We ran DFT-HSE06 on Be2Si2AsP3 in C2 and found that its calculated band gap E_g is 1.65 eV. When MgGaAlO4 in P4122 is calculated with DFT-HSE06, the calculated band gap E_g is 5.58 eV. When Y3Co4 in Immm is calculated with DFT-r2SCAN, the calculated band gap E_g is 0.00 eV. When Ca2Bi10O17 in P1 is calculated with DFT-HSE06, the calculated band gap E_g is 3.47 eV. When Tb2CuGe4O12 in P-1 is calculated with DFT-HSE06 (remark: 4f levels left out), the calculated band gap E_g is 4.43 eV. When Ag2GaAlO4 in P-3m1 is calculated with G0W0 with spin-orbit coupling, the calculated band gap E_g is 2.48 eV. When SrCrHO2 in P4/mmm is calculated with DFT-HSE06, the calculated band gap E_g is 2.69 eV. We ran DFT-r2SCAN on Mg8Ga4TiO16 in P-1 and found that its calculated band gap E_g is 3.36 eV. We ran r²SCAN0 on Zn8Ti7NbF48 in R-3 and found that its calculated band gap E_g is 2.77 eV. We ran r²SCAN+U on double perovskite LiLa2RuO6 and found that its calculated band gap E_g is 1.92 eV. When Sr23LuSn4O32 in Cmmm is calculated with r²SCANh, the calculated band gap E_g is 0.00 eV. We ran DFT-HSE06 on NdFeO3 perovskite (remark: 4f levels left out) and found that its calculated band gap E_g is 3.63 eV. Measurements on it find an optical gap of 2.06 eV (orthorhombic). When zircon-type LuCrO4 is calculated with r²SCANh, the calculated band gap E_g is 1.26 eV. When Cs2LiSbBr6 in Fm-3m is calculated with DFT-HSE06, the calculated band gap E_g is 2.99 eV. We ran DFT-r2SCAN on Ti2MnCo5B2 in P4/mbm and found that its calculated band gap E_g is 0.00 eV. We ran DFT-HSE06 on Cr2GeO6 in P42/mnm and found that its calculated band gap E_g is 0.88 eV. We ran an optimally tuned hybrid with spin-orbit coupling on Ba2NCl in R-3m and found that its calculated band gap E_g is 2.13 eV. We ran DD-r²SCANH with spin-orbit coupling on inverse spinel Zn2SnO4 in Imma and found that its calculated band gap E_g is 3.90 eV. We ran HSEsol on orthorhombic ZnSnN2 in Pna21 and found that its calculated band gap E_g is 1.43 eV. When Sb4Te3Se3 in R3m is calculated with DFT-HSE06, the calculated band gap E_g is 0.25 eV. In the lab, Sb2Se1.5Te1.5 (alloy) shows an optical gap of 0.09 eV (optical properties). We ran DFT-HSE06 on TlNd3Te2 in Pnma (remark: 4f levels left out) and found that its calculated band gap E_g is 0.00 eV. We ran DFT-HSE06 on Pb8Ti7NbO24 in Pm-3m and found that its calculated band gap E_g is 0.00 eV. When BiScTe3 in R3m is calculated with DFT-HSE06, the calculated band gap E_g is 0.98 eV. We ran DFT-r2SCAN on PbZr2O2 in I4/mmm and found that its calculated band gap E_g is 0.00 eV. When LiNbWO6 in R3 is calculated with DFT-r2SCAN, the calculated band gap E_g is 3.36 eV. We ran DFT-HSE06 on AgZnGaSe3 in C2221 and found that its calculated band gap E_g is 1.63 eV. We ran G0W0 with spin-orbit coupling on Ca2Zr3O8 in C2/m and found that its calculated band gap E_g is 6.15 eV. When CCl2F2 in Fdd2 is calculated with DFT-HSE06, the calculated band gap E_g is 7.27 eV. We ran DFT-HSE06 on BiAsSe3 in R3m and found that its calculated band gap E_g is 0.57 eV. When lakargiite (CaZrO3) is calculated with DFT-HSE06, the calculated band gap E_g is 5.68 eV. When BaMnSbF in P4/nmm is calculated with r²SCAN+rVV10, the calculated band gap E_g is 1.08 eV. We ran DFT-HSE06 on ZnMnAl4Se8 in P-4 and found that its calculated band gap E_g is 3.22 eV.